Computed values

Crystal, Space group, System, Theory, Second-best-axis μn at 900 K computed with AMSET [cm²/Vs], Fröhlich scattering fraction for electrons in the impurity-free crystal at 900 K [%], Intrinsic electron–polar-phonon scattering rate at 900 K [per ps], AMSET-calculated mobility at 900 K for an electron concentration of 10¹⁹ cm⁻³ [cm²/Vs], "Electron conductivity σn at 900 K (10¹⁹ electrons/cm³, AMSET) [S/cm]", "Peak n-type thermoelectric power factor S²σ at 900 K along the most favorable axis, from AMSET [μW/(cm K²)]"
Zn2TaN3, Cmc21, "temperature: 900, carriers: electrons, doping: 19", DFT (r2SCAN), 4, 98, 276.0, 6, 9, 17.2
SnCdTl2Te4, I-42m, "temperature: 900, carriers: electrons, doping: 19", DFT (r2SCAN), 15, 97, 267.8, 16, 26, 12.2
orthorhombic Sr2Si, Pnma, "temperature: 900, carriers: electrons, doping: 19", DFT (r2SCAN), 14, 96, 167.9, 23, 37, 11.6